Calculated properties

[r2SCAN+rVV10] C14H26Cl4Hg2N2O4P2S2 (P-1): computed lowest direct bandgap = 2.51 eV, bandgap calculated with spin–orbit coupling (SOC) = 2.52 eV
[DFT-HSE06] CsSrYBr6 (P-31c): computed lowest direct bandgap = 5.93 eV, bandgap calculated with spin–orbit coupling (SOC) = 5.81 eV
[DFT-HSE06] Mn13Al4Sb2Si2O28 (C2/m): computed lowest direct bandgap = 2.94 eV, bandgap calculated with spin–orbit coupling (SOC) = 2.88 eV
[DFT-HSE06] Pb5Zr3Ti2O15 (Cmm2): computed lowest direct bandgap = 4.00 eV, bandgap calculated with spin–orbit coupling (SOC) = 3.11 eV, computed minimum vertical band gap in the presence of SOC = 3.73 eV
[DFT-HSE06] C1 Ga1 N5 Sr4 (P21/c): computed lowest direct bandgap = 2.57 eV, bandgap calculated with spin–orbit coupling (SOC) = 2.56 eV
[DFT-HSE06] YBi2FeO6 (R3): computed lowest direct bandgap = 3.69 eV, bandgap calculated with spin–orbit coupling (SOC) = 3.52 eV
[DFT-HSE06] Ba1 La1 Sb2 Se6 (P21/c): computed lowest direct bandgap = 1.60 eV, bandgap calculated with spin–orbit coupling (SOC) = 1.05 eV, computed minimum vertical band gap in the presence of SOC = 1.56 eV
[r2SCAN+rVV10] ordered Cs0.5Na1.5TlI3 (C2/m): computed lowest direct bandgap = 3.41 eV, bandgap calculated with spin–orbit coupling (SOC) = 2.97 eV
[DFT-HSE06] Na1 S4 Ti1 V1 (Cm): computed lowest direct bandgap = 1.09 eV
[DFT-HSE06] C20H12Cl4N2 (P21/c): computed lowest direct bandgap = 3.01 eV, bandgap calculated with spin–orbit coupling (SOC) = 2.80 eV
[DFT-HSE06] Ca2 O6 Pa1 Rb3 (C2/m): computed lowest direct bandgap = 5.38 eV, bandgap calculated with spin–orbit coupling (SOC) = 5.03 eV, computed minimum vertical band gap in the presence of SOC = 5.13 eV
[DFT-HSE06] Bi2 Li3 Nd1 S6 (C2/m) (remark: 4f levels left out): computed lowest direct bandgap = 2.90 eV
[DFT-HSE06] Bi1 Br1 Te1 (P63mc): computed lowest direct bandgap = 1.71 eV, bandgap calculated with spin–orbit coupling (SOC) = 0.61 eV, computed minimum vertical band gap in the presence of SOC = 0.63 eV [experiment: Bi1 Br1 Te1 (P3m1): smallest direct gap 0.5 eV (295 K, absorption edge), optical gap 0.55 eV (E parallel to c)]
[r2SCAN+rVV10] Br2 Cs2 I4 Nb1 (I4/mmm): computed lowest direct bandgap = 0.47 eV, bandgap calculated with spin–orbit coupling (SOC) = 0.45 eV
[DFT-HSE06] BaFe2CmO5 (P4/mmm): computed lowest direct bandgap = 1.55 eV, bandgap calculated with spin–orbit coupling (SOC) = 1.48 eV
[DFT-HSE06] H8 K1 N3 (C2221): computed lowest direct bandgap = 4.04 eV, bandgap calculated with spin–orbit coupling (SOC) = 4.01 eV
[DFT-HSE06] Cs3 S6 Sc1 Y2 (C2/m): computed lowest direct bandgap = 3.27 eV, bandgap calculated with spin–orbit coupling (SOC) = 2.86 eV
[DFT-HSE06] Ga1 K1 Te3 (P1): computed lowest direct bandgap = 2.13 eV, bandgap calculated with spin–orbit coupling (SOC) = 1.90 eV, computed minimum vertical band gap in the presence of SOC = 2.08 eV
[r2SCAN+U] Ca2Cu(PO4)2 (P-1): computed lowest direct bandgap = 3.05 eV
[DFT-HSE06] Na4 Sn1 Te4 (P212121): computed lowest direct bandgap = 1.73 eV, bandgap calculated with spin–orbit coupling (SOC) = 1.59 eV, computed minimum vertical band gap in the presence of SOC = 1.59 eV
[DFT-HSE06] In4 O9 Sc2 (P-3c1): computed lowest direct bandgap = 4.14 eV, bandgap calculated with spin–orbit coupling (SOC) = 4.01 eV
[r2SCAN+U+rVV10] Ge1 I6 Mn2 (P-31m): computed lowest direct bandgap = 3.10 eV, bandgap calculated with spin–orbit coupling (SOC) = 2.76 eV
[DFT-HSE06] C6H18F4O2P2Si (P21/c): computed lowest direct bandgap = 8.15 eV, bandgap calculated with spin–orbit coupling (SOC) = 8.15 eV
[DFT-HSE06] Cu2 F8 Pb1 Tl1 (I-4): computed lowest direct bandgap = 0.42 eV